{"formula": "beta-TaNO", "sg": "#14", "case": "under 20 GPa", "xc": "r²SCAN", "remark": "doubtful", "harmonic average of the effective mass of holes over crystal directions [m₀]": 1.406}
{"formula": "trigonal Sc2GaF9", "sg": "#164", "case": "-2.4% [0001] uniaxial strain", "xc": "GLLB-SC", "remark": "doubtful", "harmonic average of the effective mass of holes over crystal directions [m₀]": 1.317}
{"formula": "ScInGaAlAs4", "sg": "Pm", "case": "at 2 GPa", "xc": "r²SCAN", "harmonic average of the effective mass of holes over crystal directions [m₀]": 0.196}
{"formula": "monoclinic C2H6Cd", "sg": "#14", "case": "fixed C2H6Zn cell", "xc": "r2SCAN+D3(BJ)", "remark": "doubtful", "harmonic average of the effective mass of holes over crystal directions [m₀]": 1.780}
{"formula": "tetragonal SiGeS4", "sg": "#82", "case": "(100)-plane biaxial strain: -1%", "xc": "MS1", "remark": "doubtful", "harmonic average of the effective mass of holes over crystal directions [m₀]": 1.273}
{"formula": "MgAg2SnS4", "sg": "P-42m", "xc": "OFR2", "harmonic average of the effective mass of holes over crystal directions [m₀]": 0.385}
{"formula": "monoclinic RbZn2Br5", "sg": "#5", "xc": "r²SCAN", "remark": "doubtful", "harmonic average of the effective mass of holes over crystal directions [m₀]": 1.430}
{"formula": "orthorhombic Cu4Lu4Se7S", "sg": "#44", "xc": "mBJ", "harmonic average of the effective mass of holes over crystal directions [m₀]": 1.602}
{"formula": "W2MoSe4Te2", "sg": "P3m1", "case": "+0.75% biaxial strain in the (0001) plane", "xc": "LDA", "remark": "doubtful", "harmonic average of the effective mass of holes over crystal directions [m₀]": 1.025}
{"formula": "hexagonal CsAcS2", "sg": "#194", "xc": "PBEsol", "remark": "doubtful", "harmonic average of the effective mass of holes over crystal directions [m₀]": 1.231}
{"formula": "C2N2O6S2", "sg": "C2/c", "xc": "rVV10", "remark": "doubtful", "harmonic average of the effective mass of holes over crystal directions [m₀]": 7.741}
{"formula": "orthorhombic Cs2KRbMg2Cd2Sb4", "sg": "#42", "case": "-1.2% [100] uniaxial strain", "xc": "LAK", "harmonic average of the effective mass of holes over crystal directions [m₀]": 0.409}
{"formula": "orthorhombic Ca2PN3", "sg": "#64", "xc": "r²SCAN", "remark": "doubtful", "harmonic average of the effective mass of holes over crystal directions [m₀]": 1.028}
{"formula": "orthorhombic Sn2Pb2GeSTe4", "sg": "#44", "case": "(001)-plane biaxial strain: +1%", "xc": "r²SCAN", "harmonic average of the effective mass of holes over crystal directions [m₀]": 0.107, "strain energy per atom [meV per atom]": 1.935, "mean biaxial stress (tension positive) [GPa]": 1.037}
{"formula": "C10H4F3NO2S", "sg": "P21/c", "case": "at 6 GPa", "xc": "LAK", "remark": "doubtful", "harmonic average of the effective mass of holes over crystal directions [m₀]": 4.049}
{"formula": "GaAlSb2", "sg": "Pmm2", "xc": "PBEsol", "harmonic average of the effective mass of holes over crystal directions [m₀]": 0.096, "ΔE relative to the P-4m2 ordered structure (22% unlike pairs) [meV per atom]": 1.285}